Simulation summary

Compound  Symmetry  Case  Functional  Remark  Isotropic hyperfine coupling A$_{iso}$ of the ⁷³Ge nucleus [MHz]  Uniaxial part (A∥ − A$_{iso}$)/2 of the Ge-73 hyperfine tensor [MHz]
diamond-cubic germanium  Fd$\bar{3}$m  Mo$_{Ge}$, at the measured lattice, charge 0, spin 1, about Td symmetry, nucleus: Ge with 3 Ge at 2.45 Å and 1 Mo at 2.49 Å, 2.49 Å from the atom with the most spin, mean of 4 alike  PBEsol on HSE06 geometries  the isotropic part lacks core polarization  12.5  0.60
zinc-blende SiGe  -  Ta$_{Si}$, an ordered alloy, charge 0, spin 1/2, about D2d symmetry, nucleus: Ge with 4 Si at 2.40 Å, 8.21 Å from the atom with the most spin, mean of 8 alike  r²SCAN on HSE06 geometries  the isotropic part lacks core polarization  -0.67  -0.03
tetragonal germanium(IV) oxide  -  Rh$_{Ge}$, charge 0, spin 1/2, about D2h symmetry, nucleus: Ge with 6 O at 1.88 to 1.91 Å, 3.44 Å from the atom with the most spin, mean of 4 alike  DD-PBE0 on HSE06 geometries  the isotropic part lacks core polarization  0.52  -0.04
2H-aluminium nitride  -  Ga$_{Al}$–Ge$_{Al}$ complex, charge 0, spin 1/2, about Cs symmetry, nucleus: Ge with 4 N at 1.96 to 1.99 Å, part of the defect and with the most spin  DFT-HSE06  this charge is never the stable one; the isotropic part lacks core polarization  -549  -8.58
B1 magnesium monoxide  -  Ge$_{Mg}$, charge +1, spin 1/2, about Oh symmetry, nucleus: Ge with 6 O at 2.07 to 2.11 Å, part of the defect and with the most spin  DD-PBE0 on HSE06 geometries  this charge is never the stable one; the isotropic part lacks core polarization  -1570  0.00